Computed values

## AlN(0001) surface with NH2 on 75 % of the outermost Al atoms and NH3 on the remaining 25 %, recoil ejection of Al(NH2) from the surface, Al(NH2) with 3 Al-N bonds to the surface given a translational kick straight out along the normal, its Al starting 2.42 Å under the highest atom, in a 1.00 nm² cell at 0 K
r²SCAN molecular dynamics results
remark: not checked against measurements; may be off, as the trajectory didn't conserve energy well
outward kinetic energy left to the Al(NH2)2 once it has escaped (estimated after a recoil of 13.92 eV): 0.11 eV